{"compound": "amorphous Al2O3 with 7.2×10¹⁴ OH/cm²", "system": "reaction O-H* + AlMe2(OiPr) → O-AlMe(OiPr)* + CH4 (AlMe2(OiPr) = isopropoxodimethylaluminium), 1.11 nm² cell", "method": "optB88-vdW//r²SCAN+rVV10", "remark": "not checked against measurements; one patch of a glass that a learned potential made; the slab has a lower form", "reaction energy before product desorption, relative to the separated reactants [eV]": -3.34, "reaction energy from the separated reactants to the separated products [eV]": -3.18, "product desorption energy [eV]": 0.17}
{"compound": "amorphous HfO2 with 6.7×10¹⁴ OH/cm²", "system": "reaction O-H* + Hf(OtBu)4 → O-Hf(OtBu)3* + tBuOH (Hf(OtBu)4 = tetrakis(tert-butoxo)hafnium) at a full inhibitor layer of butanethiol (bound by BuSH + OH* → C4H9S* + H2O; 3.3 per nm²), 1.19 nm² cell", "method": "optB88-vdW//r²SCAN+rVV10", "remark": "not checked against measurements; a surface atom is drawn up, over an unknown barrier; one patch of a glass that a learned potential made", "reaction energy before product desorption, relative to the separated reactants [eV]": -0.24, "reaction energy from the separated reactants to the separated products [eV]": 0.25}
{"compound": "a-InGaZnO4 surface, OH coverage 6.9 nm⁻²", "system": "reaction O-H* + O-SiH(NMe2)2* → (O)2SiH(NMe2)* + HNMe2 (later ligand exchange; following O-H* + SiH(NMe2)3 → O-SiH(NMe2)2* + HNMe2; the grafted Si is bonded to one O of the surface), 1.16 nm² cell", "method": "r²SCAN+rVV10", "remark": "not checked against measurements; may be largely strain; one patch of a glass that a learned potential made", "ΔE_rxn (separated products) [eV]": 1.22, "pre-desorption reaction energy (to adsorbed products) [eV]": 0.58, "E_des of the gaseous product [eV]": 0.64}
{"compound": "disordered RuO2 layer on Ru(0001), with 3.8 OH per nm² (a model of ruthenium's native oxide)", "system": "reaction O-H* + SiMe3(NMe2) → O-SiMe3* + HNMe2 (SiMe3(NMe2) = (dimethylamino)trimethylsilane), 1.57 nm² cell", "method": "RPBE//r²SCAN+rVV10", "remark": "not checked against measurements; its electronic state is in doubt; one patch of a glass that a learned potential made; other bonds change too", "reaction energy before product desorption, relative to the separated reactants [eV]": -0.24, "reaction energy from the separated reactants to the separated products [eV]": -0.07, "product desorption energy [eV]": 0.18}
{"compound": "amorphous SiO2 structure of typical density obtained via bond-switching moves", "system": "reaction Si-O + H2O → Si-OH + H-O of one molecule with one Si-O bond, mean over 3 typical bonds", "method": "r²SCAN+rVV10", "remark": "this method missed its lab check on reaction energies; the glass is a bond-switching model; at some sites the attacked bond doesn't fully break", "ΔE_rxn (vs. free molecule + empty glass, negative = favourable) [eV]": 0.40}
{"compound": "the reaction CH2N* → HCN* + H* on N-terminated ε-TaN(10-11)", "method": "optB88-vdW//rev-vdW-DF2", "remark": "not checked against measurements", "reaction energy for separately adsorbed reactants and products [eV]": -0.73}
{"compound": "reaction Al(CH3CH(CH2)CH3)3* + Ti(N(CH3)2)2Cl2* → Al(CH3CH(CH2)CH3)3Cl* + Ti(N(CH3)2)2Cl* on Al-terminated γ-TiAl(110)", "method": "r²SCAN+rVV10//rev-vdW-DF2", "remark": "this method puts whole depositions too far uphill; the slab's lower magnetic state isn't used", "reaction energy for separately adsorbed reactants and products [eV]": 0.20}
{"compound": "elementary step Si2H6_ad → 2 SiH3_ad on Si-terminated NiSi2(111)", "method": "RPBE//rev-vdW-DF2", "remark": "not checked against measurements", "reaction energy for separately adsorbed reactants and products [eV]": -0.90}
{"compound": "loss of one H atom from adsorbed HCN to the surface, forming CN* and H*, on Si-terminated Mo5Si3(110)", "method": "optB88-vdW//rev-vdW-DF2", "remark": "not checked against measurements", "reaction energy for separately adsorbed reactants and products [eV]": -0.27}
{"compound": "HBr* + * → Br* + H* on Si-terminated Mo3Si(110), with * a surface site", "method": "rev-vdW-DF2", "remark": "not checked against measurements", "reaction energy for separately adsorbed reactants and products [eV]": -0.98}
{"compound": "cyclo[C(CH)CCCCHCH]* + * → cyclo[C(C)CCCCHCH]* + H* over Ru(10-15)", "method": "r²SCAN+rVV10//rev-vdW-DF2", "remark": "not checked against measurements", "reaction energy for separately adsorbed reactants and products [eV]": -0.14}
{"compound": "the reaction CH2CHCHCH2O* + O* → CH2CHCHCHO* + OH* on Rh(111)", "method": "rev-vdW-DF2", "remark": "not checked against measurements", "reaction energy for separately adsorbed reactants and products [eV]": -0.27}
{"compound": "Si4O5N2 in non-crystalline form", "system": "reaction Si-O + H2O → Si-OH + H-O of one molecule with one Si-O bond, at one 1.61 Å bond picked as typical, with the attacked Si bonded to 3 O and 1 N, and the leaving O to 2 Si at an angle of 149° to the bond", "method": "PBE0-D3(BJ) on r²SCAN+rVV10 geometries", "remark": "the same calculation in r2SCAN+rVV10 missed its lab check on reaction energies; a learned potential made the glass; other bonds change too", "ΔE_rxn (vs. free molecule + empty glass, negative = favourable) [eV]": 1.15}
{"compound": "clean Si(001)-(2×1) with rebonded SB steps", "system": "reaction SiHCl(g) → SiHCl* (addition to dangling bonds; the Si atom bridges the two sites) at the two atoms of the upper terrace's last dimer (bare Si and bare Si), 4.73 nm² cell", "method": "r²SCAN+rVV10", "remark": "not checked against measurements; the steps were kept buckled, though a level form with spins is lower in some methods", "reaction energy ΔE, separated reactants → product [eV]": -3.23}
{"compound": "H2O* + O* → 2 OH* on the Ir(111) surface", "method": "r²SCAN+rVV10//rev-vdW-DF2", "remark": "not checked against measurements", "reaction energy for separately adsorbed reactants and products [eV]": 0.47}
{"compound": "bare (110) face of tungsten", "system": "reaction Si2Cl6 → Si(SiCl3)Cl2* + Cl* at a full inhibitor layer of butanethiol (bound by BuSH → C4H9* + S* + ½ H2; 2.7 per nm²), 1.48 nm² cell", "method": "rev-vdW-DF2//r²SCAN+rVV10", "remark": "not checked against measurements", "reaction energy before product desorption, relative to the separated reactants [eV]": -0.24}
{"compound": "SiF2I* ⟶ SiF2* + I* at the Ni-terminated (100) facet of δ-phase Ni2Si (lattice constants b < a < c)", "method": "rev-vdW-DF2", "remark": "not checked against measurements; a bond is so stretched that an adsorbate may be little more than its pieces", "reaction energy for separately adsorbed reactants and products [eV]": -0.14}
{"compound": "loss of one I atom from adsorbed AlHI to the surface, forming AlH* and I*, on Al-terminated Al3Ti(110)", "method": "RPBE//rev-vdW-DF2", "remark": "this method puts whole depositions too far uphill", "reaction energy for separately adsorbed reactants and products [eV]": 0.21}
{"compound": "surface reaction CH3C(ads) + O(ads) → CH2C(ads) + OH(ads) on Mo(110)", "method": "rev-vdW-DF2", "remark": "not checked against measurements", "reaction energy for separately adsorbed reactants and products [eV]": 0.98}
{"compound": "cyclo[CH(SiH2)CHCHCHCH]* → cyclo[CH(SiH)CHCHCHCH]* + H* on Ru/Si-terminated CsCl-type RuSi(110)", "method": "optB88-vdW//rev-vdW-DF2", "remark": "not checked against measurements", "reaction energy for separately adsorbed reactants and products [eV]": 0.19}
{"compound": "H-covered Si0.25Ge0.75(001)-2×1", "system": "reaction H* + H* → H2(g) (recombinative desorption) at neighbouring atoms of two dimers in one row (Si-H and Si-H), 2.51 nm² cell", "method": "HSE06-D3(BJ)//r²SCAN+rVV10", "remark": "not checked against measurements; one random arrangement of the alloy", "ΔE_rxn (separated products) [eV]": 2.35, "pre-desorption reaction energy (to adsorbed products) [eV]": 2.28, "E_des of the gaseous product [eV]": 0.08}
{"compound": "elementary step MoO(NH3)Cl3* → MoO(HCl)(NH2)Cl2* on β-Mo2N(001) with Mo/N termination", "method": "RPBE//rev-vdW-DF2", "remark": "this method puts whole depositions too far uphill", "reaction energy for separately adsorbed reactants and products [eV]": 1.06}
{"compound": "Ir(C2H5)F5(a) → Ir(C2H4)F5(a) + H(a) on IrAl(110)-Al/Ir", "method": "rev-vdW-DF2", "remark": "this method puts whole depositions too far uphill", "reaction energy for separately adsorbed reactants and products [eV]": -0.62}
{"compound": "bare (111) face of copper", "system": "reaction C2H3O2* → CH3* + CO2 at a full inhibitor layer of acetic acid (bound by AcOH → C2H3O2* + ½ H2; 6.7 per nm²), 1.48 nm² cell", "method": "optB88-vdW//r²SCAN+rVV10", "remark": "r2SCAN+rVV10 missed its lab check on layers' densities and losses; the gaseous product is hardly bound there", "reaction energy excluding product desorption [eV]": 2.23}